At the r²SCAN+rVV10 level, CsRbSiSeS2 (C2/m) shows an energy above the convex hull of 0.0 meV atom⁻¹, an E_coh of 3.83 eV/atom and a D_calc of 3.39 g/cm3. According to r²SCAN+rVV10, La2Ge2Te (R-3m) has an unsigned quadrupole coupling constant (QCC) of Ge of 53.0 MHz, a highest ν_NQR(Ge) of 8.84 MHz, a main component Vzz of the EFG tensor at Te of 1.15 ×10²¹ V/m² and a tellurium electric field gradient (EFG) asymmetry parameter of 0.06.